Simulation summary

r2SCAN+rVV10 run on initially bare Ru(0001), after adsorbing 4.0 I per nm², 0.76 nm² cell (remark: from a provisional projection) finished: ⟨ICOHP⟩ of intact Ru–Ru back bonds, before modification, surface Ru sites taking up 1 added I = -1.57 eV, final-state average ICOHP of the unbroken back bonds to Ru of surface Ru atoms having 1 added I neighbors = -1.52 eV